| Crystal | Case | Method | Largest angle subtended at Sn by two H atoms [deg] |
|---|---|---|---|
| gaseous SnH3Cl⁺ | doublet, cation of: chlorotrihydridotin | ωB97X-D3(BJ) | 131 |